First-principles data

SrSnO3 [Imma], +1.5% shear strain between [010] and [100]; r²SCAN; energy relative to the unstrained cell 0.515 meV/atom; shear stress 0.867 GPa